a lone Bi adatom on stepped Au(111) at the B step (triangular microfacet) was studied in PBEsol (remark: the same calculation in r2SCAN+rVV10 missed its lab check on barriers), where its hop barrier on the terrace at the top of the step equals 0.111 eV, its barrier to adatom hopping along the ascending step edge, on the lower terrace side equals 0.461 eV, its activation energy for hopping down over the step edge, starting at the upper edge equals 0.673 eV, its Ehrlich–Schwoebel barrier for hopping (step-descent saddle energy minus terrace saddle energy) equals 0.398 eV, its step-down diffusion barrier via atomic exchange, relative to the upper-edge site equals 0.199 eV and its ΔEES for the exchange mechanism, ETS(descent) − ETS(terrace) equals -0.076 eV.

Within r²SCAN+rVV10, a single Ta adatom at an A step (with a square microfacet) of Rh(111) (remark: this method missed its lab check on barriers; the adatom is metastable, as it's lower once it enters or rearranges the surface; the slab's magnetism may be an artefact) is found to have a hop barrier on the terrace at the top of the step of 0.400 eV, a barrier to adatom hopping along the ascending step edge, on the lower terrace side of 0.690 eV, an activation energy for hopping down over the step edge, starting at the upper edge of 1.323 eV, an Ehrlich–Schwoebel barrier for hopping (step-descent saddle energy minus terrace saddle energy) of 1.175 eV, a step-down diffusion barrier via atomic exchange, relative to the upper-edge site of 0.244 eV and a ΔEES for the exchange mechanism, ETS(descent) − ETS(terrace) of 0.096 eV.

Within PBEsol, an isolated Cu adatom at the A-type step (square microfacet) of Zn(0001) (remark: the same calculation in r2SCAN+rVV10 missed its lab check on barriers; the adatom is metastable, as it's lower once it enters or rearranges the surface) is found to have a hop barrier on the terrace at the top of the step of 0.058 eV, a barrier to adatom hopping along the ascending step edge, on the lower terrace side of 0.350 eV, an activation energy for hopping down over the step edge, starting at the upper edge of 0.022 eV, an Ehrlich–Schwoebel barrier for hopping (step-descent saddle energy minus terrace saddle energy) of -0.018 eV, a step-down diffusion barrier via atomic exchange, relative to the upper-edge site of 0.005 eV and a ΔEES for the exchange mechanism, ETS(descent) − ETS(terrace) of -0.035 eV.

a single bismuth adatom at a close-packed step of Al(100) was studied in PBEsol (remark: the same calculation in r2SCAN+rVV10 missed its lab check on barriers), where its hop barrier on the terrace at the top of the step equals 0.581 eV, its barrier to adatom hopping along the ascending step edge, on the lower terrace side equals 0.347 eV, its activation energy for hopping down over the step edge, starting at the upper edge equals 0.868 eV, its Ehrlich–Schwoebel barrier for hopping (step-descent saddle energy minus terrace saddle energy) equals 0.278 eV, its step-down diffusion barrier via atomic exchange, relative to the upper-edge site equals 0.980 eV and its ΔEES for the exchange mechanism, ETS(descent) − ETS(terrace) equals 0.389 eV.

a single iron adatom at a close-packed step of Nb(110) was studied in RPBE (remark: the same calculation in r2SCAN+rVV10 missed its lab check on barriers; the adatom is metastable, as it's lower once it enters or rearranges the surface; the slab's magnetism may be an artefact), where its hop barrier on the terrace at the top of the step equals 0.292 eV, its barrier to adatom hopping along the ascending step edge, on the lower terrace side equals 0.356 eV, its activation energy for hopping down over the step edge, starting at the upper edge equals 1.018 eV, its Ehrlich–Schwoebel barrier for hopping (step-descent saddle energy minus terrace saddle energy) equals 0.707 eV, its step-down diffusion barrier via atomic exchange, relative to the upper-edge site equals 0.353 eV and its ΔEES for the exchange mechanism, ETS(descent) − ETS(terrace) equals 0.042 eV.